- InPt2 (Fd-3m): PBEsol density of states within about 0.2 eV of the Fermi energy 0.810 states/eV per atom
- MoSSe, free-standing 2D crystal, isotropic in-plane strain of +1%: PBE (remark: doubtful) E_vac − E_CBM 4.61 eV
- SnCdSe2, sheet, on the lattice of SnHgSe2: PBEsol m_e* 0.30 mₑ
- NbTaCo2 intermetallic (P4/mmm, #123): PBE volume 14.6 A^3/atom
- CaPbTi2O6 (Pmm2): SevenNet-l3i5 (machine-learned potential) (remark: without LO-TO splitting) top zone-centre optical mode 754 cm⁻¹
- SrBaRu2O6 (Fm-3m), at 8 GPa: PBEsol (remark: doubtful) density of states within about 0.2 eV of the Fermi energy 0.616 states/eV per atom
- PbTiO2Te (I4mm, #107): MACE-MPA-0 (machine-learned potential) (remark: doubtful: it relaxed to a cell whose proportions differ from the given one's by over 8%; without LO-TO splitting) top zone-centre optical mode 483 cm⁻¹
- BiCuSeO (P4/nmm, #129), at 7.5 GPa: r2SCAN ΔV/V_0 -7.099 %
- KCrOF3 (Pbam): r2SCAN largest atomic spin magnetic moment 2.090 μB
- HfZr3O8 (hafnium zirconium oxide) (I-42m, #121): SevenNet-0 (machine-learned potential) volume 11.6 A^3/atom
- HgZnS2 (mercury zinc sulfide) (P63mc, #186), uniaxial [11-20] strain of +1.6%: MACE-MPA-0+D3(BJ) (machine-learned potential) strain energy 0.958 meV atom⁻¹, uniaxial stress (+ tensile, − compressive) 0.846 GPa
- TiRu intermetallic (R-3m, #166): LDA density of states within about 0.2 eV of the Fermi energy 0.801 states/eV per atom, mean carrier speed at the Fermi energy 5.262 10⁵ m/s
- ZrO2 (zirconium oxide) (C2/m, #12): LDA (remark: doubtful: it includes the strain energy of another functional's geometry) ΔE_f -3.71 eV/atom; vs experiment: ZrO2 (monoclinic, P21/c): formation enthalpy = -3.78 eV/atom (298 K)
- Li2In3Sn2Pb intermetallic (Pmmm, #47): PBE distance from Pb to its farthest first-shell neighbor 3.357 Å
- Ti4AlC2As (P-6m2, #187), uniaxial [1-100] strain of +2%: MACE-MPA-0 (machine-learned potential) volume 13.6 A^3/atom
- LaBi3O8 (lanthanum bismuth oxide) (Cm, #8), biaxial ε_∥ = +4.5%, (100) plane: r2SCAN length of lattice vector a 15.00 Å, lattice constant b 4.330 Å, c-axis lattice parameter 5.862 Å, density 7.799 g/cm³, average nearest-neighbor distance 2.136 Å, shortest bond length from La to its first coordination sphere 2.386 Å
- Ge3Si (R-3m), +1% biaxial strain in the (0001) plane: SevenNet-0 (machine-learned potential) strain energy 1.226 meV atom⁻¹, half-trace of the in-plane stress tensor (compression negative) 0.843 GPa
- GaAl5P5Sb (Cm, #8): PET-OMat-S (machine-learned potential) isotropic shear modulus μ (Hill approximation) 41.23 GPa, Hill-averaged Young's modulus 104.1 GPa
- Mo9PtNiCu intermetallic (P4mm, #99), biaxial ε_∥ = +1.6%, (001) plane: PBEsol out-of-plane strain ε_⊥ for the (001) orientation -2.458 %
- HgPSe2 (R-3m, #166): WC ΔE_f -0.01 eV/atom
- Sr2FeF6 (strontium iron fluoride) (Cmce, #64): PBE+U net magnetic moment μ 0.44 μ_B/atom
- CsOs2O6 (cesium osmium oxide) (Fd-3m, #227), biaxial ε_∥ = +3%, (001) plane: PBE density of states within about 0.4 eV of the Fermi energy 0.657 states/eV per atom, strain energy 20.32 meV atom⁻¹, half-trace of the in-plane stress tensor (compression negative) 6.915 GPa
- Ge2Bi2SeTe4 (Cm, #8): PBEsol average distance from the Bi site to its 6 nearest neighbors 3.060 Å
- cinnabar-type HgSe (P3121, #152): PBEsol (remark: doubtful) average ε_∞ 13.87, mean long-wavelength refractive index 3.725; vs experiment: HgSe (F-43m): refractive index = 3.46 (at 589 nm); HgSe (cubic, F-43m): electronic permittivity = 11